Simulation summary

NaAgO in P4/nmm, #129, 1/1 SL; DFT-PBEsol; volumetric mass density: 5.622 g/cm^3; average nearest-neighbor distance: 2.390 Å; a-axis lattice constant: 3.905 Å; c lattice constant: 5.689 Å; average distance from Na to its 4 nearest neighbors: 2.332 Å; average distance from Ag to its 4 nearest neighbors: 2.505 Å
TiAu in P-3m1, 2 + 2 superlattice; DFT-PBE; volumetric mass density: 11.44 g/cm^3; average nearest-neighbor distance: 2.793 Å; a-axis lattice constant: 3.010 Å; c lattice constant: 9.055 Å; average distance from Au to its 12 nearest neighbors: 2.963 Å; average distance from Ti to its 12 nearest neighbors: 2.902 Å
WSeS in P3m1, 3 + 3 superlattice; PBE+D3(BJ); volumetric mass density: 8.784 g/cm^3; average nearest-neighbor distance: 2.466 Å; a-axis lattice constant: 3.219 Å; c lattice constant: 18.64 Å; average distance from S to its 3 nearest neighbors: 2.418 Å; average distance from Se to its 3 nearest neighbors: 2.527 Å
CoIrNi2Cu4 in Pm, #6, 1/1 SL; DFT-PBE; volumetric mass density: 10.77 g/cm^3; average nearest-neighbor distance: 2.529 Å; a-axis lattice constant: 4.420 Å; b lattice parameter: 2.582 Å; c lattice constant: 8.413 Å; interaxial angle β in the conventional cell: 90.03 deg
CoNiSi4 in P4/mmm, #123, 1/1 SL; DFT-PBEsol; volumetric mass density: 5.032 g/cm^3; average nearest-neighbor distance: 2.301 Å; a-axis lattice constant: 3.771 Å; c lattice constant: 5.338 Å; average distance from Ni to its 8 nearest neighbors: 2.323 Å; average distance from Co to its 8 nearest neighbors: 2.297 Å
Pb2HfZrO6 in P4mm, 2 + 2 superlattice; DFT-PBEsol; volumetric mass density: 9.115 g/cm^3; average nearest-neighbor distance: 2.134 Å; a-axis lattice constant: 4.107 Å; c lattice constant: 16.85 Å; average distance from Hf to its 6 nearest neighbors: 2.077 Å; average distance from Zr to its 6 nearest neighbors: 2.092 Å
SnPbZrRuO6 in R3m, #160, 1/1 SL; DFT-PBE; volumetric mass density: 7.389 g/cm^3; average nearest-neighbor distance: 2.096 Å; a-axis lattice constant: 5.756 Å; c lattice constant: 14.43 Å; average distance from Pb to its 3 nearest neighbors: 2.602 Å; average distance from Sn to its 3 nearest neighbors: 2.320 Å
CoIr in P-3m1, 3 + 3 superlattice; DFT-PBE; volumetric mass density: 16.01 g/cm^3; average nearest-neighbor distance: 2.553 Å; a-axis lattice constant: 2.674 Å; c lattice constant: 12.62 Å; average distance from Ir to its 12 nearest neighbors: 2.687 Å; average distance from Co to its 12 nearest neighbors: 2.597 Å